DFT results

## reaction (Cp)* → CHCHCHCHCH* on Ni/Si-terminated NiSi(010) (axes b < a < c)
rev-vdW-DF2 results
remark: this method missed its lab check; the barrier may be too low, as DFT didn't follow the whole path
energy barrier for the surface reaction from the adsorbed initial state: 1.22 eV